{"formula": "Hf2(PO4)2(SO4)", "sg": "Cc", "xc": "r2SCAN", "remark": "without LO-TO splitting", "highest phonon wavenumber at q = 0 (without LO–TO splitting) [cm^-1]": 1270}